DFT results

formula & space group & theory & 450 nm reflectance [%] & 550 nm reflectance [%] & 633 nm reflectance [%] & 650 nm reflectance [%] \\
\hline
Sc$_{2}$MgN & Cmcm, orthorhombic & DFT (r2SCAN) & 45 & 46 & 53 & 54 \\
Sc$_{4}$ZrSb$_{5}$ & Immm, orthorhombic & r2SCAN+rVV10 & 45 & 44 & 44 & 44 \\